[rev-vdW-DF2] TaMoSn2S8 (tantalum molybdenum tin sulfide) (space group Pmm2), biaxial ε∥ = +0.5%, (010) plane (remark: doubtful: it relaxed to a cell whose proportions differ from the given one's by over 8%): density of states within about 0.4 eV of the Fermi level = 0.453 states/eV per atom, energy relative to the unstrained cell = 0.199 meV/atom, mean in-plane stress, positive in tension = 0.431 GPa
[GFN1-xTB (tight binding)] HfTi3O8 (hafnium titanium oxide) (space group Pmmm), uniaxial ε_[010] = +1.6%, ε⊥ = 0: computed smallest direct gap = 1.336 eV
[GGA-PBEsol] ScTlMo2O8 (scandium thallium molybdenum oxide) (space group P-3m1), uniaxial ε_[0001] = +2.4%, ε⊥ = 0: mean distance to the nearest neighbour = 1.891 Å, shortest distance from Mo to its first shell of neighbours = 1.726 Å, longest distance from Mo to its first shell of neighbours = 1.783 Å
[MACE-MPA-0 (machine-learned potential)] yttrium orthoscandate (space group R-3): elastic constant C44 = 70.94 GPa, Poisson's ratio (Hill average) = 0.300, longitudinal speed of sound in a polycrystal = 7.322 km/s, transverse speed of sound in a polycrystal = 3.917 km/s, elastic Debye temperature = 549.1 K
[GGA-PBEsol] SnSi3O8 (space group Immm) (remark: doubtful: two programs disagree under PBEsol): static dielectric constant = 37.6
[r²SCAN] PbCdSSe (space group P4/mmm): density of states within about 0.2 eV of the Fermi level = 0.111 states/eV per atom
[GGA-PBE] Sn3Ge2 (tin germanide) (space group P4/mbm), under uniaxial strain of +0.5% in the [110] direction: volume = 24.5 Å³ per atom
[PBE+D3(BJ)] alpha-cristobalite silicon(IV) oxide (space group P4_32_12), [001]–[100] shear strain: +6.75%: computed band gap = 6.22 eV [experimental value: unstrained SiO2 (amorphous): band gap = 9.1 eV]
[MACE-MPA-0 (machine-learned potential)] MgCdZn2O4 (magnesium cadmium zinc oxide) (space group P3m1), P3m1 chemical order, 30% hetero-pairs: energy relative to the P3m1 order with 20% unlike pairs = -5.834 meV/atom
[PBE+U] intermetallic La6AgIn (space group P-6m2): density of states within about 0.2 eV of the Fermi level = 1.223 states/eV per atom
[GFN1-xTB (tight binding)] Si2CGe (space group P3m1), pressure: 16 GPa: volume = 14.2 Å³ per atom
[r²SCAN] FeVO3 (iron vanadium oxide) (space group R3c), biaxial ε∥ = -1.5%, (0001) plane: strain normal to the (0001) plane = 1.467 %
[GGA-PBEsol] cesium hexafluorobromate(V) (space group R-3), under uniaxial strain of -0.75% in the [0001] direction: energy relative to the unstrained cell = 0.081 meV/atom, uniaxial stress, positive in tension = -0.201 GPa
[GFN1-xTB (tight binding)] brookite titanium(IV) oxide (space group Pbca): hole mass (harmonic mean over directions) = 2.804 m_e [experimental value: TiO2 (anatase, I41/amd): hole mass = 0.8 m_e (298 K)]
[GGA-PBE] Ti3Fe2Ge (titanium iron germanide) (space group Fd-3m): net magnetic moment = 0.00 μB per atom
[GGA-PBEsol] CsCaI2Br (space group Pmmm), biaxial ε∥ = -2%, (001) plane (remark: without LO-TO splitting): highest zone-center phonon frequency = 261 cm⁻¹